Calculated properties

| Formula | Symmetry | Method | Remark | Electron effective mass m* [m_e] |
|---|---|---|---|---|
| cubic Li4NBr | P-43m | revPBE | - | 0.28 |
| monoclinic hafnia | P2_1/c | PW91 | - | 1.41 |
| tetragonal Sr3HfZr2O9 | P4/mmm | DFT (PBEsol) | - | 0.49 |
| monoclinic TiPtS4 | P2/m | DFT (PBE) | doubtful: the gap is so narrow that the bands may be inverted | 0.38 |